Simulation summary

KCl, (110)-cut slab, ~9 Å thick; PBEsol+D3(BJ); ionization potential 5.86 eV
GeSi$_{3}$ in P3m1, V$_{\mathrm{Ge}}^{0}$ defect (site 4 of 4), in the silicon-rich limit, using a cell of 48 atoms; MACE-MPA-0 (machine-learned potential); energy of formation 2.76 eV
PdNi$_{2}$ in P$\bar{3}$m1, (11$\bar{2}$0)-oriented surface, d$_{slab}$ = 6.6 Å; DFT-PBE; magnetic moment 0.59 μB/atom
InGaZnO$_{4}$ in R3m, (11$\bar{2}$0)-oriented surface, d$_{slab}$ = 8.2 Å; r2SCAN+D3(BJ); ionization potential 6.22 eV
Ta$_{4}$Nb$_{2}$CN$_{5}$ in Pm; PET-OMat-S (machine-learned potential); formation energy -1.02 eV atom⁻¹
YRu$_{3}$B$_{2}$ in P6/mmm, C$_{\mathrm{B}}$ defect, 25% C-doped; DFT-PBEsol; DOS near E$_{F}$ (about ±0.4 eV) 0.597 states/eV per atom
Li$_{2}$Zn$_{2}$SbP in P$\bar{4}$m2; PBEsol+D3(BJ) (remark: doubtful: the gap is so narrow that the bands may be inverted); harmonic average of the effective mass of holes over crystal directions 0.140 m0
TaNb$_{5}$N$_{6}$ in Cm, Sn$_{\mathrm{Nb}}$ defect (site 1 of 5), 1 of 15 replaced; SevenNet-0 (machine-learned potential); energy of substitution 4.35 eV
K$_{4}$PtNi in R$\bar{3}$m; PET-OMat-S (machine-learned potential); C44 5.87 GPa; ν$_{H}$ 0.332; polycrystalline P-wave velocity 2.407 km s⁻¹; polycrystalline shear wave velocity 1.207 km s⁻¹; elastic Debye temperature θ$_{D}$ 119.5 K
PtSnS in P2$_{1}$3, (001)-oriented surface, d$_{slab}$ = 12.2 Å; DFT-PBEsol; E$_{surf}$ 1.10 J/m²
4H-Ge, V$_{\mathrm{Ge}}^{0}$ defect (site 2 of 2), 32-atom supercell; HSEsol; calculated E$_{gap}$ (HOMO-LUMO) 0.000 eV
Al5P4As in R3m, Ge substituting for Al (site 2 of 5), 6.67% Ge; DFT-PBEsol; calculated largest gap near E$_{F}$ 0.946 eV; calculated E$_{gap}$ (HOMO-LUMO) 0.000 eV
Sr$_{2}$Pb$_{2}$Bi$_{3}$Cl$_{3}$ in Cm; PET-MAD-S 1.6 (machine-learned potential); elastic Debye temperature θ$_{D}$ 117.3 K
AlGaH6 in Imma, neutral H vacancy (next to 1 Al and 1 Ga), 32-atom cell; DFT-PBE; mean outward NN displacement Δr around the defect 0.125 Å; largest host-atom relaxation distance 0.191 Å
Pb$_{4}$CdSnTe$_{6}$ in P$\bar{3}$m1, Ag$_{\mathrm{Pb}}$ defect (site 2 of 2), 1 of 12 replaced; PET-OMat-S (machine-learned potential); energy of substitution 0.95 eV
Y$_{2}$AlSi$_{2}$ in C2/m; DFT (r2SCAN); a-axis lattice constant 7.016 Å; lattice parameter b 8.750 Å; lattice parameter c 4.077 Å